Calculated properties

crystal; space group; case; theory; largest screened d-shell local moment in the paramagnetic phase [Bohr magnetons]; largest instantaneous d-shell moment m_inst [Bohr magnetons]; quasiparticle mass enhancement factor m*/m_b
TaTiNb4Ge4; P4/m, #83; +2.25% biaxial strain in (110), no Poisson relaxation; PBEsol+DMFT; 0.156; 1.730; 1.111